Calculated properties

With PBE, we obtain for antiperovskite Mn3ZnC (Pm-3m) (spins ferromagnetic) an atomic volume of 11.6 Å³/atom.
Calculations on Ge3Si (R-3m, #166) (+3% biaxial strain in the (0001) plane) with PBEsol yield an a-axis length of 4.084 Å, a c of 38.37 Å, a crystal density of 4.421 g cm⁻³, an average nearest-neighbor distance ⟨d_NN⟩ of 2.433 Å, a minimum first-shell distance around Ge of 2.409 Å and a maximum first-shell Ge–neighbour separation r_max of 2.487 Å.
With r2SCAN, we obtain for TiO2 (P3221, #154) a calculated bandgap of 3.87 eV. In experiments on TiO2 (phase not stated), the band gap is 3.2 eV.
With Stillinger-Weber (force field), we obtain for Cd4SSeTe2 (P3m1, #156) (-0.75% biaxial strain in the (0001) plane) a strain energy per atom of 0.983 meV/atom and an average in-plane normal stress (+ tensile, − compressive) of -0.702 GPa.
With LAK, we obtain for Ba2SnTaO6 (P4/mmm) a DOS within ~0.2 eV of E_F of 0.098 states/eV per atom.
Calculations on AlRh4Zr2Sb (R-3m, #166) (+1% biaxial strain in the (0001) plane) with PBEsol yield a DOS within ~0.2 eV of E_F of 0.455 states/eV per atom, a strain energy per atom of 2.727 meV/atom and an average in-plane normal stress (+ tensile, − compressive) of 2.624 GPa.
Calculations on ReTaS4 (P-6m2, #187) with optB88-vdW yield an atomic volume of 18.8 Å³/atom.
Calculations on Cs2LiMnC6N6 (Fm-3m) (-3% uniaxial strain along [110], other dimensions held) with PBE yield a highest spin moment of any atom of 1.790 Bohr magnetons, a strain energy per atom of 2.079 meV/atom and a uniaxial stress (+ tensile, − compressive) of -1.031 GPa.